substrate-free HfO2 film 6 cation layers thick, cut parallel to the (-111) plane of the monoclinic P21/c crystal, 2 H2O on each face, 2 Y_Hf + 1 V_O per 44 Å² cell, dopants in the surface cation layer; LDA on r²SCAN+rVV10 geometries (remark: not checked against measurements; includes a lasting rearrangement of the host); solution energy relative to bixbyite Y2O3 and monoclinic HfO2: -0.164 eV per Y
substrate-free ZrO2 film 6 cation layers thick, cut parallel to the (-111) plane of the monoclinic P21/c crystal, 2 H2O per side, doping 2 Y_Zr and 1 V_O per 44 Å² cell, dopants far from both faces in the middle layers; PBEsol on r²SCAN+rVV10 geometries (remark: not checked against measurements); solution energy relative to bixbyite Y2O3 and monoclinic ZrO2: 0.639 eV per Y